Simulation summary

Q: What does B3LYP+SOC give for Mg$_2$Cd$_5$STe$_6$ (R3m, rhombohedral) (+2.4% equibiaxial strain in (0001))?
A: The V/N is 35.9 Å³ per atom.

Task: estimate the r2SCAN+SOC result for Mg$_2$Zn$_3$STe$_4$ (R3m, rhombohedral).
Answer: V/N 28.7 Å³ per atom

Task: estimate the EV93 result for KBeSb (potassium beryllium antimonide) (P6$_3$/mmc, hexagonal).
Answer: calculated lowest direct band-gap energy E$_{dir}$ 1.763 eV

Q: What does WC give for the Ti-Pt-Zn compound Ti$_3$PtZn$_2$ (P$\bar{3}$m1, trigonal)?
A: The calculated E$_g$ is 0.00 eV.

Q: What does LDA give for CaAlSi (calcium aluminum silicide) (Imma, orthorhombic)?
A: The N(E) within ~0.2 eV of E$_F$ is 0.383 states/eV per atom.

Q: What does r2SCAN give for MgLa$_2$N$_2$ (magnesium lanthanum nitride) (Fmmm, orthorhombic)?
A: The V/N is 19.5 Å³ per atom.

Q: What does PBEsol give for SrPt4O8 (R-3m)?
A: The calculated E$_g$ is 0.00 eV.

Q: What does HSE06 give for TiMoC (R-3m) (on the lattice of TiNbC)?
A: The calculated E$_g$ is 0.00 eV.